Simulation summary

DFT-HSE06 gives Y3Sc4N7 (space group C2/m, #12) (C2/m order with 48% unlike pairs) a computed Eg of 1.0 eV. GFN1-xTB (tight binding) gives Al3PAs2 (space group P3m1, #156) a Voigt–Reuss–Hill shear modulus of 31.04 GPa, a Young's modulus (Voigt–Reuss–Hill average) of 80.87 GPa, an elastic tensor component C11 of 117.9 GPa, an elastic tensor component C12 of 47.85 GPa, an elastic tensor component C13 of 39.33 GPa and an elastic tensor component C33 of 126.0 GPa. r²SCAN+rVV10 gives SnWS4 (space group P2/m, #10) (on the lattice of SnWSe4) (remark: doubtful) a DOS within ~0.2 eV of EF of 0.190 states/eV per atom. rev-vdW-DF2 gives Ge2BiGaTe5 (space group P3m1, #156) (-4.5% biaxial strain in the (0001) plane, other dimensions held) a mean distance to the closest neighbouring atom of 2.874 Å, a d_min(Ga–first shell) of 2.730 Å and a d_max from Ga to its first coordination shell of 3.012 Å.